First-principles data

When the (110) antiphase boundary in SiC (space group F$\bar{4}$3m, cubic) (offset in-plane from the ideal structure, free-electron density n$_e$ = 2×10²⁰/cm³) is calculated with r²SCAN (remark: not checked against measurements), the planar fault energy is 2267 mJ/m².